formula  case  method  remark  result
SiOCH model surface of methylated a-SiO2 (2.8 Si-CH3/nm², 1.4 OH/nm²)  reaction O-H* + NiCp2 → O-Ni(C5H5)* + CpH (NiCp2 = bis(cyclopentadienyl)nickel) at a full inhibitor layer of (dimethylamino)trimethylsilane (bound by SiMe3(NMe2) + H* → SiC3H9* + C2H7N; 0.7 per nm²), A = 1.45 nm², P = 10 Pa  transition-state theory on optB88-vdW//r²SCAN+rVV10  not checked against measurements; one patch of a glass that a learned potential made; the slab may have a lower form; with estimated vibrations  log10 of the net rate per site in s⁻¹, ignoring competing reactions (150 °C) -5.5; log10 of the net rate per site in s⁻¹, ignoring competing reactions (250 °C) -4.5; log10 of the net rate per site in s⁻¹, ignoring competing reactions (350 °C) -3.9
a-Al2O3 (7.2 OH/nm²)  GaCl3 adsorbed on a full inhibitor layer of aniline (bound by aniline + OH* → C6H6N* + H2O; 4.5 per nm²), less one molecule per cell,, cell footprint 1.11 nm²  r²SCAN+rVV10  not checked against measurements; it binds more strongly between the inhibitors; one patch of a glass that a learned potential made; the slab has a lower form  molecular adsorption energy (negative if bound) -1.27 eV